r²SCAN+rVV10 predicts that TlSbTeSe [R3m] has an average Tl Bader charge of 0.49 e, an average Sb Bader charge of 0.82 e, an average Te Bader charge of -0.52 e and an average Se Bader charge of -0.79 e.
r2SCAN meta-GGA predicts that LiRaZr2F11 [I4/m] has an average Li Bader charge of 0.92 e, an average Ra Bader charge of 1.82 e, an average Zr Bader charge of 2.90 e and an average F Bader charge of -0.78 e.
r²SCAN+rVV10 predicts that KCaBiBr6 [P-31c] has an average K Bader charge of 0.86 e, an average Ca Bader charge of 1.56 e, an average Bi Bader charge of 1.55 e and an average Br Bader charge of -0.66 e.
r²SCAN+rVV10 predicts that La12Co5Pd [C2/m] has an average La Bader charge of 0.77 e, an average Co Bader charge of -1.53 e and an average Pd Bader charge of -1.56 e.